[mBEEF] TaRh6Pt5 (Cmmm), (010)-oriented surface, 17.4 Å thick film: calculated band gap = 0.00 eV
[SOGGA] BeAg2SnTe4 (I-42m), (100)-oriented surface, 6.1 Å thick film: calculated band gap = 0.53 eV
[HSE06] La2AuGe, (110)-oriented film, approximately 10 Å thick, indexed in the ordered unit cell, with Y on the outermost La sites: calculated band gap = 0.00 eV
[SOGGA] NbIrCo (Cmcm): calculated band gap = 0.00 eV
[HSE06] ordered SrCuSc0.75Al0.25N (I4mm): calculated band gap = 0.00 eV
[PBEsol+DMFT] ordered Ba0.5Sr0.5RuO3 (I-42m), (100)-oriented surface, 5.6 Å thick film: calculated band gap = 0.00 eV
[r²SCAN] ordered Hf0.5Ti0.5TaGe (I4mm): calculated band gap = 0.00 eV
[MS1] SnGe2SiSe8 (P2): calculated band gap = 2.16 eV